DFT results

formula  symmetry  case  functional  remark  distance from the B atom to its nearest neighbour, In (charge 0) [Å]  displacement of the B atom from the lattice site (charge 0) [Å]
In4AsP3  No. 215  substitutional B on the P site (BP), chemically ordered alloy  r²SCAN+rVV10  this charge state isn't settled  2.33  0.01